{"formula": "Pt₈AgAu", "sg": "P2/m", "xc": "PET-OMat-S (machine-learned potential)", "formation energy [eV per atom]": 0.0}
{"formula": "BaCaZn₂Ag₂", "sg": "P3̄m1", "xc": "WC", "remark": "doubtful: it includes the strain energy of another functional's geometry", "formation energy [eV per atom]": -0.3}